First-principles data

C22H24N4O4Zn (P-1, No. 2) was studied in hybrid DFT (HSE06), where its computed band gap Eg equals 2.87 eV. Within DFT (r2SCAN), BaSr5Mg6 (Cmmm, No. 65) is found to have a Ba 5d contribution to N(EF) in states per eV per Ba atom of 1.25 and a Sr 4d contribution to N(EF) in states per eV per Sr atom of 1.02. Ag2Ga5 (R-3m, No. 166) was studied in DFT (r2SCAN), where its interband imaginary permittivity ε″ at 0.5 eV equals 174, its interband imaginary permittivity ε″ at 0.75 eV equals 133, its interband imaginary permittivity ε″ at 1 eV equals 76, its interband imaginary permittivity ε″ at 1.25 eV equals 51, its interband imaginary permittivity ε″ at 1.5 eV equals 38 and its interband imaginary permittivity ε″ at 2 eV equals 22. VCrPt2 (P4/mmm, No. 123) was studied in DFT (r2SCAN), where its V 3d contribution to N(EF) in states per eV per V atom equals 1.14, its Cr 3d contribution to N(EF) in states per eV per Cr atom equals 0.74 and its Pt 5d contribution to N(EF) in states per eV per Pt atom equals 0.34. SrTiGeO5 (C2/c, No. 15) was studied in r2SCAN shifted to the HSE06 gap, where its n∞ equals 1.98, its high-frequency dielectric constant ε∞ equals 3.93, its n(589 nm) equals 2.04, its birefringence in the long-wavelength limit equals 0.171, its birefringence at a wavelength of 589 nm equals 0.200 and its Abbe number Vd equals 25. Within r2SCAN+U, MnHfSnO6 (P42nm) is found to have an electron effective mass m* of 1.20 mₑ. Within DFT (r2SCAN), Ba5Mg4Zn (P4/mmm, No. 123) is found to have a heat of formation of -0.07 eV per atom. C22H20Ag2F6N4O6S2 (P-1, No. 2) was studied in r2SCAN+rVV10, where its elastic stiffness constant C44 equals 9.2 GPa, its elastic stiffness constant C55 equals 7.0 GPa, its elastic stiffness constant C66 equals 9.8 GPa, its elastic stiffness constant C14 equals 0.7 GPa, its elastic stiffness constant C15 equals -0.2 GPa and its elastic stiffness constant C16 equals -1.8 GPa. UCoGe (P63/mmc) was studied in DFT (r2SCAN), where its average Bader charge of U equals 1.42 e, its average Bader charge of Co equals -0.48 e and its average Bader charge of Ge equals -0.94 e. Within DFT (r2SCAN), Sr2MgPt2Sn3 (Cm, No. 8) is found to have an interband imaginary permittivity ε″ at 0.5 eV of 47, an interband imaginary permittivity ε″ at 0.75 eV of 43, an interband imaginary permittivity ε″ at 1 eV of 30, an interband imaginary permittivity ε″ at 1.25 eV of 19, an interband imaginary permittivity ε″ at 1.5 eV of 19 and an interband imaginary permittivity ε″ at 2 eV of 15. Within r2SCAN+U, VS3O9 (Cc) is found to have a shortest S–O bond length of 1.42 Å and a shortest V–O bond length of 2.05 Å. Sc2ZrZn5 (I4/mmm, No. 139) was studied in DFT (r2SCAN), where its σ_abs/V for a small spherical nanoparticle in water at λ = 400–700 nm equals 14 μm²/μm³ and its σ_abs/V for a small spherical nanoparticle in water at λ = 700–1350 nm equals 5.5 μm²/μm³. CsBaTa6Cl18 (P-31c, No. 163) was studied in r2SCAN+rVV10, where its volume per atom equals 25.2 Å3/atom. Sc3Ni2PdGa3 (P-62m, No. 189) was studied in DFT (r2SCAN), where its average Bader charge of Sc equals 1.55 e, its average Bader charge of Ni equals -1.22 e, its average Bader charge of Pd equals -1.10 e and its average Bader charge of Ga equals -0.37 e. Within r2SCAN+U, InCr(BF4)F2 (P1, No. 1) is found to have a Cr local moment of 3.00 μ_B. Within DFT (r2SCAN), Sr3Ru4Ga4 (I-43m, No. 217) is found to have a bulk modulus B0 of 88 GPa. Within DFT (r2SCAN), TiPtAuZn (F-43m) is found to have an interband imaginary permittivity ε″ at 3 eV of 12 and an interband imaginary permittivity ε″ at 5 eV of 11. Within DFT (r2SCAN), Y2AgAu6 (C2/m, No. 12) is found to have an Au–Au nearest-neighbor distance of 2.85 Å, a shortest Ag–Au bond length of 2.89 Å and a shortest Y–Au bond length of 2.94 Å. C17H16O2S (P-1, No. 2) was studied in r2SCAN+rVV10, where its energy separation ΔE to the next valence band equals 0.23 eV. Within r2SCAN+rVV10, PaCl3 (Cmcm, No. 63) is found to have a heat of formation of -2.16 eV per atom. BaPd2GaAl2 (Cmcm, No. 63) was studied in DFT (r2SCAN), where its Ba 5p electron count per atom (filled states) equals 5.9, its occupied Ba 5p band centre relative to EF equals -13.75 eV, its Pd 4d electron count per atom (filled states) equals 9.3, its occupied Pd 4d band centre relative to EF equals -3.72 eV, its Ga 4s electron count per atom (filled states) equals 1.1 and its occupied Ga 4s band centre relative to EF equals -6.78 eV. Y5Sn (Cmmm, No. 65) was studied in DFT (r2SCAN), where its bulk modulus B0 equals 45 GPa. Within r2SCAN+rVV10, Cs3KAu2Bi2 (Pm, No. 6) is found to have a me* along b of 0.29 mₑ, an electron effective mass along a direction 2° from [101] of 0.34 mₑ and an electron effective mass along a direction 6° from [10−1] of 0.37 mₑ. CaThV2O8 (I-4m2, No. 119) was studied in DFT (r2SCAN), where its magnitude of CQ(Th) equals 225 MHz and its highest pure quadrupole resonance frequency of thorium equals 67.4 MHz.